A Mo substitutional on Al (Mo_Al) (6-fold site) in delta-Ni2Al3 (1 in every 18 substituted) was studied in r²SCAN+rVV10 (remark: doubtful), where its substitution energy equals 2.93 eV.

the RhTi2(001) surface in I4/mmm, #139 (14.5 Å thick) was studied in r²SCAN-L (remark: doubtful: it includes the strain energy of another functional's geometry), where its surface energy per unit area equals 2.71 J m-2.

The neutral In self-interstitial (In_i) in InZnBa in C2/m, #12 (24-atom simulation cell) was studied in r²SCAN, where its density of states N(E) averaged over approximately EF ± 0.4 eV equals 0.504 states/eV per atom.

A (001) film of TiPSe (about 12 Å thick (on the ordered crystal's own axes)) was studied in HSE06, where its E_vac − EF equals 5.11 eV.

the niobium tetratelluride(100) surface in P4/mcc, #124 (13.0 Å thick) was studied in LDA, where its E_vac − EF equals 4.94 eV.

The (010) surface of ZrTiTe3 in P21/m (9.5 Å film) was studied in HSE06 (remark: doubtful: it includes the strain energy of another functional's geometry), where its surface energy per unit area equals 0.59 J m-2.

Within PBEsol+DMFT, the GaMn3Hf2(10-10) surface in P63/mmc, #194 (4.2 Å thick) is found to have a largest persistent d-electron local moment in the paramagnet of 3.507 μB and a largest unscreened (instantaneous) d-shell local moment of 3.650 μB.

trigonal Na3InCl6 in P-31c was studied in PBEsol, where its V/N equals 25.5 A^3/atom.

The (10-10) surface of SrZnO2 in P3121 (16.3 Å film) was studied in HISS, where its ionization energy equals 5.69 eV.

Within r²SCAN, the lithium orthoniobate(010) surface in Pmn21, #31 (11.2 Å thick) is found to have an ionization energy of 6.60 eV.

Within HSE06, the Nb3Hf2C2N3(100) surface in C2/m, #12 (9.2 Å thick) (remark: doubtful: it includes the strain energy of another functional's geometry) is found to have a surface energy per unit area of 3.78 J m-2.

The neutral P vacancy (V_P) in a sheet of ZnPS3 (relative to the pure elements, supercell of 30 atoms) was studied in PBEsol, where its E_f equals 2.22 eV.

The neutral Ni vacancy (V_Ni) (site 2 of 2) in GaNi6Ta in P-6m2, #187 (relative to the pure elements, supercell of 24 atoms) was studied in r²SCAN, where its E_f equals 1.57 eV.

The (100) surface of ScFeSi in P4/nmm (9.7 Å film) was studied in HSE12s, where its density of states N(E) averaged over approximately EF ± 0.2 eV equals 0.350 states/eV per atom, its spin polarization near the Fermi level equals 32.75 % and its max. atomic spin moment ms equals 2.802 μB.

A neutral Pt-on-Fe antisite (site 3 of 3) in Fe14CoPt in Pm-3m (32-atom cell) was studied in r²SCAN, where its average outward displacement of the defect's nearest neighbors equals 0.056 Å and its maximum host-atom displacement equals 0.056 Å.

the Li2KSbSe4(100) surface in I-42m, #121 (7.0 Å thick) was studied in GW (G0W0@r²SCAN), where its theoretical energy gap equals 4.40 eV.

the NiCo2Fe2(11-20) surface in R3m, #160 (6.2 Å thick) was studied in r²SCAN, where its E_vac − EF equals 4.11 eV.

Within PBEsol, a thin (100)-oriented layer of Ca4GeS5 (~9 Å thick, indexed on the ordered crystal's axes, outermost Ca replaced by Zn) is found to have an ionization energy of 5.43 eV.

Within HSE06, the (100) surface of CsRbPdSe2 in Imm2 (15.3 Å film) (remark: doubtful: it includes the strain energy of another functional's geometry) is found to have a surface energy per unit area of 0.58 J m-2.

Zn substituting for Pd (next to 2 Mg, 4 Mn and 6 Pd) in MgMn2Pd5 in C2/m (1 in 20) was studied in PBEsol (remark: doubtful: it relaxed to a cell whose proportions differ from the given one's by over 8%), where its substitution energy equals 0.08 eV.

InTi4SbN2 in P-6m2, #187 was studied in PBEsol, where its compression modulus equals 150 GPa.

WCrInScO8 in P3m1, #156 was studied in N12, where its theoretical energy gap equals 2.24 eV.

Within r²SCAN+D3(BJ)-ATM, the neutral Zn vacancy (V_Zn) in ordered Cd0.75Zn0.25S in Cc, #9 (32-atom simulation cell) (remark: doubtful: the moment doesn't fit the electron count, so bands are partly filled on this k-mesh) is found to have a total magnetic moment per cell of 1.769 μB and a max. atomic spin moment ms of 0.273 μB.

Within r²SCAN, ordered TaPtAl0.25In0.75 in P-43m, #215 is found to have a formation energy from the elements of -0.57 eV atom⁻¹.

BAl4PSb4 in Cm, #8 was studied in r²SCAN, where its V/N equals 25.4 A^3/atom.

Within r²SCAN, the In2PdSc(110) surface in C2/m, #12 (4.5 Å thick) is found to have an E_vac − EF of 4.02 eV.

Within HISS, a Cd substitutional on Zn (Cd_Zn) in zinc aluminate spinel in Fd-3m, #227 (1 in every 8 substituted) is found to have a theoretical largest energy gap near the Fermi level of 6.846 eV and a theoretical energy gap between occupied and unoccupied states of 6.846 eV.

Within HSE06, the (11-20) surface of V3Cr4 in R3m (4.0 Å film) (remark: doubtful: it includes the strain energy of another functional's geometry) is found to have a surface energy per unit area of 3.32 J m-2.

Within r²SCAN, the (11-20) surface of Ti4SnN2O in P-6m2 (6.1 Å film) is found to have an E_vac − EF of 3.61 eV.

Within optB88-vdW, Mo6W in I4/mmm, #139 is found to have a density of states N(E) averaged over approximately EF ± 0.4 eV of 0.658 states/eV per atom.

the Zn3BeS4(100) surface in I-42m, #121 (13.1 Å thick) was studied in vdW-DF2, where its electron affinity equals 5.49 eV.

The neutral O vacancy (V_O) (next to 1 Cd and 3 Zn) in Zn5CdO6 in C222, #21 (relative to the pure elements, supercell of 24 atoms) was studied in MS-B86bl (remark: doubtful: it includes the strain energy of another functional's geometry), where its E_f equals 2.67 eV.